First-principles data

* samarium monotelluride (SmTe) in Fm-3m: DFT-LDA volume 30.8 Å³ per atom
* B11 TiAg: EAM (force field) lowest optical phonon at the zone centre (negative if imaginary) 84.49 cm⁻¹